{"formula": "LuInV2O8", "sg": "I-4", "xc": "HSE06", "remark": "doubtful: it includes the strain energy of another functional's geometry", "energy of mixing from LuVO4 and InVO4 in the I41/a structure [meV/atom]": 3.627}